Calculated properties

With DFT-r2SCAN, we obtain for KTi18Ga6C9O6 (space group P-31m) a G of 62 GPa and a Young's modulus of 156 GPa.

Calculations on BiSb2I9Br6Cl18 (space group P-1) with rev-vdW-DF2 yield a volume per atom of 32.5 Å3/atom.

Calculations on V$_{12}$PtMg$_{5}$O$_{36}$ (space group P$\bar{1}$) with DFT-r2SCAN yield a volume per atom of 11.3 Å3/atom.

With DFT-HSE06, we obtain for SnGeF$_{4}$ (space group Aem2) a calculated band-gap energy of 5.13 eV.

With DFT-r2SCAN, we obtain for Mo3Co2Si3 (space group Pm) a B$_{0}$ of 261 GPa.

With DFT-r2SCAN, we obtain for Ca2DyTaO6 (space group Pc) an ion-clamped dielectric constant of 3.99, a minimum optical phonon frequency at q = 0 of 46 1/cm and a highest Γ-point phonon frequency including LO–TO splitting of 760 1/cm.

With DFT-r2SCAN, we obtain for a (01-12) slab of trigonal TmAl2Ge2 (space group P-3m1) a workfunction of 4.21 eV.

Calculations on Cs6Li5AlAs2Te2S2 (space group Pccm) with DFT-HSE06 yield a calculated band-gap energy of 2.36 eV.

With DFT-r2SCAN, we obtain for Na5Nd4Cu(BO3)6 (space group Cm) a ρ$_{calc}$ of 4.50 g/cm³ and an energy relative to the most stable decomposition products of 17 meV atom⁻¹.

With DFT-HSE06, we obtain for W$_{6}$La$_{4}$O$_{23}$F (space group Pc) a calculated band gap in the presence of spin-orbit coupling of 2.13 eV, a ρ$_{calc}$ of 6.51 g/cm³ and an energy relative to the most stable decomposition products of 29 meV atom⁻¹.

Calculations on In2HfI6 (space group P21/c) with r2SCAN+rVV10 yield a net magnetization of 0.00 μB per atom.

With r2SCAN+rVV10, we obtain for a neutral vacancy on the I sublattice in Bi$_{8}$MgCa$_{15}$I$_{8}$ (space group Pc) a vacancy-induced Δμ$_{tot}$ of 1 μ_B.

Calculations on KSr2Y2Ge2O8(AsO4) (space group Ibca) with DFT-HSE06 yield a calculated band-gap energy of 4.66 eV.

With DFT-r2SCAN, we obtain for Al$_{17}$Li$_{17}$As$_{4}$Se$_{8}$S$_{20}$ (space group P$\bar{4}$2m) an enthalpy of formation of -1.29 eV per atom.

Calculations on the (112) surface of CaPdAs (space group I41md) with RPBE (remark: on the Pd side of (112), next to Pd) yield a dissociative adsorption barrier of gas-phase H$_{2}$ (RPBE) of 0.18 eV, a RPBE transition-state energy for H$_{2}$ dissociation of 0.18 eV and a dissociative chemisorption energy of H$_{2}$ with fragments on neighbouring sites at the RPBE level of -0.04 eV.

Calculations on NaZr3Nb6N6S6 (space group P-31m) with DFT-r2SCAN yield a ⟨γ⟩_Wulff of 0.59 J m⁻², a percentage area of the main crystallographic form in the equilibrium habit of 61 %, a flatness of the equilibrium crystal shape of 3.48, a crystal elongation from the Wulff construction of 1 and a 5 nm particle formation energy of -1.414 eV per atom.